Computed values

Task: estimate the one-shot HSE06 on r2SCAN+rVV10 orbitals and geometries result for a free-standing (001) film of 5 cation layers cut from antipolar orthorhombic (Pbca) Hf0.5Zr0.5O2 (indexed on a 10.0 × 5.2 × 5.1 Å cell, Hf and Zr in alternate planes, bare) (remark: not checked against measurements).
Answer: specific surface energy (mean of both faces) 1.75 J m-2, energy difference E − E_m (m: bulk monoclinic P21/c phase) 628.9 meV per cation and energy of the uncleaved crystal above the bulk monoclinic phase (space group P21/c) 55.1 meV per cation

Task: estimate the PBEsol result for GaN in the flat-layer P6_3/mmc-type hexagonal structure (planarity imposed), with Ca on 4.17% and Si on 4.17% of cation sites (no applied stress, one SQS realization with cell contents Ga₄₄Ca₂Si₂N₄₈) (remark: not checked against measurements).
Answer: energy relative to the wurtzite phase 443.9 meV per formula unit

Q: What does r2SCAN+rVV10 give for a freestanding (111)-oriented ZrO₂ thin film 2 cation layers thick, cut from the ferroelectric orthorhombic Pca2_1 phase (c as polar axis, positive polar surface functionalized with OH⁻ and negative one with H⁺, areal density 1 per 46 Å² each) (remark: not checked against measurements)?
A: The ratio of mid-film to bulk polar displacement along the bulk polar direction is 103 %, the magnitude of the cation off-centring relative to the anions, parallel to the surface, at the centre of the film is 0.230 Å and the relative cation–anion displacement at the centre of the film (positive for cations shifted towards the positive surface) is 0.191 Å.

Task: estimate the r2SCAN+rVV10 result for the reaction MoOCl4 → MoOCl3* + Cl* at a full inhibitor layer of (dimethylamino)trimethylsilane (bound by SiMe3(NMe2) → SiC5H14N* + ½ H2; 2.0 per nm²), less one molecule per cell, on clean (110) facet of W (A = 1.48 nm² per cell) (remark: not checked against measurements).
Answer: apparent activation energy relative to the separated reactants -6.81 eV and ΔE, separated reactants → adsorbed products -7.30 eV